Calculated properties

r²SCAN gives BaTa2Se3S3 (space group #8) (remark: doubtful: the cell and its end members may not have kept one structure) a ΔE_mix vs. C2/m BaTa2S6 and C2/m BaTa2Se6 of -11.20 meV per atom.